Calculated properties

Task: estimate the B3LYP-D4/C-PCM with no outer waters result for [Pt(OH)₆]2- (solvent: water) (geometry: octahedral, multiplicity: 1).
Answer: bond length from Pt to hydroxide 2.026 Å